DFT results

DFT-LDA gives a neutral Cl vacancy in NaSnF2Cl [P21/m] (30-atom cell) a computed maximum gap around the Fermi energy of 2.169 eV and a computed highest occupied to lowest unoccupied eigenvalue gap of 0.350 eV.
SCAN gives CoNiB$_{2}$ [#38] a density of electronic states g(E) within roughly 0.4 eV on either side of the Fermi level of 0.443 states/eV per atom.